With DFT-r2SCAN, we obtain for MgIn$_2$GeO$_6$ (space group R3) a frequency of the most intense Raman mode of 206 1/cm, an integrated intensity of the strongest Raman line as a percentage of the total of 24, a scattering efficiency of the strongest Raman-active phonon of 47 ×10⁻⁹ per cm per sr, a sum of the scattering efficiencies of all Raman lines of 200 ×10⁻⁹ per cm per sr and an isotropic average of the electronic dielectric tensor of 3.97.